First-principles data

- unsupported 8-cation-layer (110) slab cleaved from ferroelectric o-Hf₀.₅Zr₀.₅O₂ (Pca21), c-axis polarization, alternating hafnium and zirconium planes, HCl uptake of 3 per 37 Å² per side: r²SCAN+rVV10 (remark: not checked against measurements) film-center polar displacement along the bulk polar direction divided by the bulk polar displacement 89 %, modulus of the in-plane polar displacement u_IP (cations relative to anions, slab centre) 0.257 Å, magnitude of the out-of-plane cation–anion polar displacement at the film center 0.000 Å
- a free-standing (111) film of 5 cation layers cut from polar orthorhombic (Pca21) ZrO2, polar axis c, at +1.5% biaxial strain, bare: r²SCAN+rVV10 (remark: not checked against measurements) film-center polar displacement along the bulk polar direction divided by the bulk polar displacement 74 %, modulus of the in-plane polar displacement u_IP (cations relative to anions, slab centre) 0.204 Å, cation off-centering with respect to the anion sublattice in the middle of the film, toward the positive face 0.059 Å
- unsupported (101̄0) nanosheet of 6 cation layers taken from the wurtzite polymorph of ZnO (P6_3mc), cell: 2×1, cell area: 34 Å², H₂O uptake: 2 per face per cell: r²SCAN+rVV10 (remark: not checked against measurements) film-center polar displacement along the bulk polar direction divided by the bulk polar displacement 100 %, modulus of the in-plane polar displacement u_IP (cations relative to anions, slab centre) 0.624 Å, magnitude of the out-of-plane cation–anion polar displacement at the film center 0.000 Å
- unsupported 5-cation-layer (111) slab cleaved from ferroelectric o-HfO₂ (Pca21), polar along c, peroxide formed by adding 1 O to each face of the 45 Å² cell: r²SCAN+rVV10 (remark: not checked against measurements) film-center polar displacement along the bulk polar direction divided by the bulk polar displacement 73 %, modulus of the in-plane polar displacement u_IP (cations relative to anions, slab centre) 0.212 Å, cation off-centering with respect to the anion sublattice in the middle of the film, toward the positive face 0.066 Å